Simulation summary

a collision-limit estimate on r2SCAN-D4//PBE0-D3(BJ) run on gas-phase reaction SnCl3(SMe) → SnCl3 + SMe (remark: not checked against measurements) finished: log10 of an upper bound on the high-pressure rate constant in s⁻¹ (200 °C) = -9.1, log10 of an upper bound on the high-pressure rate constant in s⁻¹ (300 °C) = -4.3, log10 of an upper bound on the high-pressure rate constant in s⁻¹ (400 °C) = -0.9
a collision-limit estimate on ωB97M-V//PBE0-D3(BJ) run on gas-phase reaction NbHCl4 → NbCl4 + H (remark: not checked against measurements) finished: log10 of an upper bound on the high-pressure rate constant in s⁻¹ (200 °C) = -3.4, log10 of an upper bound on the high-pressure rate constant in s⁻¹ (300 °C) = 0.1, log10 of an upper bound on the high-pressure rate constant in s⁻¹ (400 °C) = 2.5
a collision-limit estimate on r2SCAN-D4//PBE0-D3(BJ) run on gas-phase reaction PMe2(NHtBu) → PMe2 + NHtBu (remark: not checked against measurements) finished: log10 of an upper bound on the high-pressure rate constant in s⁻¹ (200 °C) = -11.7, log10 of an upper bound on the high-pressure rate constant in s⁻¹ (300 °C) = -6.2, log10 of an upper bound on the high-pressure rate constant in s⁻¹ (400 °C) = -2.3
a collision-limit estimate on ωB97M-V//PBE0-D3(BJ) run on gas-phase reaction ReF3 → ReF2 + F (remark: not checked against measurements) finished: log10 of an upper bound on the high-pressure rate constant in s⁻¹ (200 °C) = -32.6, log10 of an upper bound on the high-pressure rate constant in s⁻¹ (300 °C) = -24.0, log10 of an upper bound on the high-pressure rate constant in s⁻¹ (400 °C) = -18.0
a collision-limit estimate on PBE0-D3(BJ) run on the gas-phase reaction [Zr(OEt)4]2 → 2 Zr(OEt)4 (remark: not checked against measurements) finished: log10 of an upper bound on the high-pressure rate constant in s⁻¹ (200 °C) = 6.2, log10 of an upper bound on the high-pressure rate constant in s⁻¹ (300 °C) = 8.9, log10 of an upper bound on the high-pressure rate constant in s⁻¹ (400 °C) = 10.7
a collision-limit estimate on r2SCAN-D4//PBE0-D3(BJ) run on the gas-phase reaction GeF3Cl → GeF3 + Cl (remark: not checked against measurements) finished: log10 of an upper bound on the high-pressure rate constant in s⁻¹ (200 °C) = -25.2, log10 of an upper bound on the high-pressure rate constant in s⁻¹ (300 °C) = -17.9, log10 of an upper bound on the high-pressure rate constant in s⁻¹ (400 °C) = -12.7
a collision-limit estimate on r2SCAN-D4//PBE0-D3(BJ) run on the gas-phase reaction TiCp2(OtBu)2 → TiCp2(OtBu) + OtBu (remark: not checked against measurements) finished: log10 of an upper bound on the high-pressure rate constant in s⁻¹ (200 °C) = -9.5, log10 of an upper bound on the high-pressure rate constant in s⁻¹ (300 °C) = -4.3, log10 of an upper bound on the high-pressure rate constant in s⁻¹ (400 °C) = -0.6
a collision-limit estimate on r2SCAN-D4//PBE0-D3(BJ) run on the gas-phase reaction SiH2(NEt2)2 → SiH(NEt2)2 + H (remark: not checked against measurements) finished: log10 of an upper bound on the high-pressure rate constant in s⁻¹ (200 °C) = -23.6, log10 of an upper bound on the high-pressure rate constant in s⁻¹ (300 °C) = -16.6, log10 of an upper bound on the high-pressure rate constant in s⁻¹ (400 °C) = -11.6
a collision-limit estimate on PBE0-D3(BJ) run on the gas-phase reaction Cu(triaz) → Cu + triaz, triaz: 1,3-diisopropyltriazenido (remark: not checked against measurements) finished: log10 of an upper bound on the high-pressure rate constant in s⁻¹ (200 °C) = -9.6, log10 of an upper bound on the high-pressure rate constant in s⁻¹ (300 °C) = -4.9, log10 of an upper bound on the high-pressure rate constant in s⁻¹ (400 °C) = -1.6
a collision-limit estimate on r2SCAN-D4//PBE0-D3(BJ) run on the gas-phase reaction In(NMe2)(OH)2 → In(NMe2)(OH) + OH (remark: not checked against measurements) finished: log10 of an upper bound on the high-pressure rate constant in s⁻¹ (200 °C) = -17.1, log10 of an upper bound on the high-pressure rate constant in s⁻¹ (300 °C) = -10.9, log10 of an upper bound on the high-pressure rate constant in s⁻¹ (400 °C) = -6.6
a collision-limit estimate on CCSD(T)//PBE0-D3(BJ) run on gas-phase reaction [AlMe2Br]2 → 2 AlMe2Br (remark: not checked against measurements) finished: log10 of an upper bound on the high-pressure rate constant in s⁻¹ (200 °C) = 5.9, log10 of an upper bound on the high-pressure rate constant in s⁻¹ (300 °C) = 8.2, log10 of an upper bound on the high-pressure rate constant in s⁻¹ (400 °C) = 9.7
a collision-limit estimate on ωB97M(2)//PBE0-D3(BJ) run on gas-phase reaction [InCl2(OMe)]2 → 2 InCl2(OMe) (remark: not checked against measurements) finished: log10 of an upper bound on the high-pressure rate constant in s⁻¹ (200 °C) = -6.4, log10 of an upper bound on the high-pressure rate constant in s⁻¹ (300 °C) = -1.7, log10 of an upper bound on the high-pressure rate constant in s⁻¹ (400 °C) = 1.6
a collision-limit estimate on r2SCAN-D4//PBE0-D3(BJ) run on gas-phase reaction Ti(SH)4 → Ti(SH)3 + SH (remark: not checked against measurements) finished: log10 of an upper bound on the high-pressure rate constant in s⁻¹ (200 °C) = -16.1, log10 of an upper bound on the high-pressure rate constant in s⁻¹ (300 °C) = -10.1, log10 of an upper bound on the high-pressure rate constant in s⁻¹ (400 °C) = -5.8
a collision-limit estimate on CCSD(T)//PBE0-D3(BJ) run on gas-phase reaction Ti(NMe2)4 → Ti(NMe2)3 + NMe2 (remark: not checked against measurements) finished: log10 of an upper bound on the high-pressure rate constant in s⁻¹ (200 °C) = -18.9, log10 of an upper bound on the high-pressure rate constant in s⁻¹ (300 °C) = -12.1, log10 of an upper bound on the high-pressure rate constant in s⁻¹ (400 °C) = -7.4
a collision-limit estimate on ωB97M-V//PBE0-D3(BJ) run on gas-phase reaction AlH2 → AlH + H (remark: not checked against measurements) finished: log10 of an upper bound on the high-pressure rate constant in s⁻¹ (200 °C) = -5.9, log10 of an upper bound on the high-pressure rate constant in s⁻¹ (300 °C) = -2.2, log10 of an upper bound on the high-pressure rate constant in s⁻¹ (400 °C) = 0.4
a collision-limit estimate on ωB97M(2)//PBE0-D3(BJ) run on gas-phase reaction Si(NH2)(NMe2)3 → Si(NH2)(NMe2)2 + NMe2 (remark: not checked against measurements) finished: log10 of an upper bound on the high-pressure rate constant in s⁻¹ (200 °C) = -25.3, log10 of an upper bound on the high-pressure rate constant in s⁻¹ (300 °C) = -17.2, log10 of an upper bound on the high-pressure rate constant in s⁻¹ (400 °C) = -11.6